Calculated properties

1. dimolybdenum nitride in I4<sub>1</sub>/amd, vacancies created by randomly removing Mo atoms, 9% of Mo sites, equivalent to 6.2 per 100 total lattice sites: PBEsol (remark: the perfect host distorts too; even the perfect host changes shape in PBEsol, so it may not keep this structure) r.m.s. atomic displacement √⟨u²⟩ relative to the lattice sites 0.10 Å, largest principal strain against the perfect crystal at equal volume (in any cell, uncertain by up to 2 points) 1.9 %
2. platinum monosilicide in Pnma, site-exchange disorder, S<sub>LRO</sub> = 0.50, versus 1 for the ordered crystal and 0 for random site occupancy: PBEsol (remark: the perfect host distorts too; part may come from the host's own distortion; the lattice partly rebuilt itself on relaxing; a cell changed shape, which a film might not allow; not fully relaxed) r.m.s. atomic displacement √⟨u²⟩ relative to the lattice sites 0.83 Å, largest principal strain against the perfect crystal at equal volume (in any cell, uncertain by up to 2 points) 7.9 %
3. tantalum(IV) carbide in Fm-3m, vacancies created by randomly removing C atoms, 12% of C sites, equivalent to 5.8 per 100 total lattice sites: PBEsol r.m.s. atomic displacement √⟨u²⟩ relative to the lattice sites 0.04 Å, largest principal strain against the perfect crystal at equal volume (in any cell, uncertain by up to 2 points) 0.2 %
4. lithium aluminide in Fd-3m, site-exchange disorder, S<sub>LRO</sub> = 0.75, versus 1 for the ordered crystal and 0 for random site occupancy: PBEsol r.m.s. atomic displacement √⟨u²⟩ relative to the lattice sites 0.11 Å, largest principal strain against the perfect crystal at equal volume (in any cell, uncertain by up to 2 points) 0.5 %
5. niobium disilicide in P6<sub>2</sub>22, randomly distributed substitutional Nb on Si sites, 18% of Si sites, equivalent to 12.2 per 100 total lattice sites: PBEsol r.m.s. atomic displacement √⟨u²⟩ relative to the lattice sites 0.20 Å, largest principal strain against the perfect crystal at equal volume (in any cell, uncertain by up to 2 points) 2.1 %
6. scandium trialuminide in Pm-3m, randomly distributed substitutional Sc on Al sites, 8% of Al sites, equivalent to 5.8 per 100 total lattice sites: PBEsol r.m.s. atomic displacement √⟨u²⟩ relative to the lattice sites 0.06 Å, largest principal strain against the perfect crystal at equal volume (in any cell, uncertain by up to 2 points) 0.1 %
7. nickel disilicide in Fm-3m, randomly distributed substitutional Si on Ni sites, 36% of Ni sites, equivalent to 12.1 per 100 total lattice sites: PBEsol (remark: the lattice partly rebuilt itself on relaxing; a cell changed shape, which a film might not allow) r.m.s. atomic displacement √⟨u²⟩ relative to the lattice sites 0.49 Å, largest principal strain against the perfect crystal at equal volume (in any cell, uncertain by up to 2 points) 10.8 %
8. ruthenium monosilicide in Pm-3m, O atoms dispersed at random in the lattice interstices, 6.1 for every 100 atomic sites of the perfect crystal: PBEsol r.m.s. atomic displacement √⟨u²⟩ relative to the lattice sites 0.24 Å, largest principal strain against the perfect crystal at equal volume (in any cell, uncertain by up to 2 points) 2.4 %, average interstitial–Si coordination number 2, average interstitial–Ru coordination number 2.1